Compound; Symmetry; Case; Method; Energy of formation [eV]
HgCd2Te3; No. 156; neutral point defect Va_{Cd}, Cd-rich regime; r2SCAN+rVV10; 2.30
Mg3HgS4; I-42m; neutral S vacancy, S-rich; DFT-HSE06; 2.96